Simulation summary

Ni<sub>2</sub>Te<sub>3</sub>O<sub>8</sub> [C2/c, No. 15], at T = 600 K | r2SCAN+U | frequency below which phonons contribute 50% of κ<sub>L</sub>: 45 cm⁻¹ | frequency below which phonons contribute 90% of κ<sub>L</sub>: 176 cm⁻¹